{"formula": "Ni6ZnAl5", "sg": "Cmmm", "xc": "r²SCAN", "lightness in the CIE L*a*b* color space": 67, "CIE a*": 6, "b* value": -2, "chroma C*": 7}
{"formula": "Ca5PtAu4", "sg": "P4/mmm", "xc": "r²SCAN", "number of electrons in occupied 5d states per Pt atom": 9.5, "occupied Pt 5d band center relative to the Fermi level [eV]": -2.79, "number of electrons in occupied 5d states per Au atom": 9.9, "occupied Au 5d band center relative to the Fermi level [eV]": -4.76}
{"formula": "Ho4Ir7Ge6", "sg": "#229", "xc": "r²SCAN", "electronic density of states N(E_F) with SO coupling [per eV per atom]": 0.33}
{"formula": "Eu2OI2", "sg": "#72", "xc": "r2SCAN+rVV10", "mean Eu Bader volume [Å^3]": 21.3, "mean O Bader volume [Å^3]": 15.1, "mean I Bader volume [Å^3]": 45.3}
{"formula": "Cu2NpCl6", "sg": "P21/c", "xc": "r2SCAN+U+rVV10", "magnitude of m_s(Np) with SOC [μB]": 2.74, "net μ_spin (SOC) [μB per formula unit]": 2.87}
{"formula": "Hf(HPO3)2", "sg": "P-3", "xc": "r2SCAN+rVV10", "Bader partial charge averaged over Hf sites [e]": 2.87, "Bader partial charge averaged over H sites [e]": -0.57, "Bader partial charge averaged over P sites [e]": 3.70, "Bader partial charge averaged over O sites [e]": -1.52}
{"formula": "Ni14RhCu", "sg": "#38", "xc": "r²SCAN", "Ni-3d N(E_F) per eV per Ni atom": 1.18, "Rh-4d N(E_F) per eV per Rh atom": 0.87, "Cu-3d N(E_F) per eV per Cu atom": 0.34}
{"formula": "La2Pt3", "sg": "#71", "xc": "r²SCAN", "volume-normalized absorption cross section of a small nanosphere in water (400–700 nm) [μm²/μm³]": 14, "volume-normalized absorption cross section of a small nanosphere in water (700–1350 nm) [μm²/μm³]": 7.4}
{"formula": "Ti2Pd5Cu", "sg": "#139", "xc": "r²SCAN", "maximum spin moment within an atomic sphere [μB]": 0.56, "avg. spin splitting (VBM − 1 eV to VBM) [eV]": 0.068, "mean spin splitting ⟨ΔE_s⟩ of the empty bands (lowest 1 eV) [eV]": 0.056, "highest degree of spin polarisation of an electric current [%]": 18, "E(best non-AM order) − E(best AM order) [meV per magnetic atom]": 2.7}
{"formula": "Ca2ZnSb2", "sg": "Pnma", "xc": "r2SCAN+rVV10 shifted to the HSE06 gap", "RI at 589 nm (along a)": 4.03, "refractive index n along [010] at λ = 589 nm": 4.40, "refractive index at 589 nm for light polarized along c": 4.40}
{"formula": "cubic PbVO3", "sg": "Pm-3m", "xc": "r2SCAN+U", "mean Pb Bader volume [Å^3]": 17.8, "mean V Bader volume [Å^3]": 6.8, "mean O Bader volume [Å^3]": 11.2}
{"formula": "RhSnRuO6", "sg": "#102", "xc": "HSE", "calculated min. direct gap [eV]": 1.30}
{"formula": "NiSc2NpO8", "sg": "C2/m", "xc": "r2SCAN+U", "depth of the other spin channel's band edge below the valence band maximum [eV]": 0.02, "absolute difference between majority- and minority-spin CBM energies [eV]": 0.41}
{"formula": "h-MnInO3", "sg": "#185", "xc": "r2SCAN+U", "effective hole mass parallel to the ab plane [m_e]": 5.6, "hole mass parallel to the c-axis [m_e]": 38}
{"formula": "Ca8Zn4Ge5Si3O28", "sg": "#1", "xc": "r²SCAN", "m_e* [m_e]": 0.44}
{"formula": "Na2PtH4", "sg": "I4/mmm", "xc": "r²SCAN", "G [GPa]": 14.2, "tensile modulus [GPa]": 36.0, "Poisson's ratio σ": 0.27, "density [g cm⁻³]": 4.53, "bulk modulus (K) [GPa]": 25.9, "Ranganathan–Ostoja-Starzewski anisotropy index": 0.54}
{"formula": "Pd4SnTe", "sg": "#63", "xc": "r²SCAN", "Pd-4d N(E_F) per eV per Pd atom": 0.22, "Sn-5s N(E_F) per eV per Sn atom": 0.054, "Sn-5p N(E_F) per eV per Sn atom": 0.31, "Te-5s N(E_F) per eV per Te atom": 0.071, "Te-5p N(E_F) per eV per Te atom": 0.37}
{"formula": "Cu2AlBSe4", "sg": "#82", "xc": "r²SCAN", "bulk elastic modulus [GPa]": 83}
{"formula": "BaMg2O3", "sg": "#71", "xc": "HSE", "calculated bandgap [eV]": 4.71}
{"formula": "Li4MnGeO6", "sg": "#5", "xc": "r2SCAN+U", "E_above_hull [meV atom⁻¹]": 1, "density [g cm⁻³]": 4.18}
{"formula": "RbNpI2Br6", "sg": "#2", "case": "Mössbauer hyperfine parameters of 237Np", "xc": "r2SCAN+rVV10", "isomeric shift of Np referred to NpAl2 [mm/s]": -18}
{"formula": "AgAuZnAl", "sg": "#216", "xc": "r²SCAN", "minimum silver–aluminum bond distance d_min [Å]": 2.73, "minimum silver–zinc bond distance d_min [Å]": 2.73, "minimum gold–zinc bond distance d_min [Å]": 2.73}
{"formula": "Ce4IrBr5", "sg": "C2/m", "xc": "r2SCAN+U", "transport spin polarisation [%]": -96}
{"formula": "Sr2AuSi", "sg": "#11", "xc": "r²SCAN", "Sr-4d N(E_F) per eV per Sr atom": 0.50, "Au-5d N(E_F) per eV per Au atom": 0.064, "Si-3p N(E_F) per eV per Si atom": 0.55}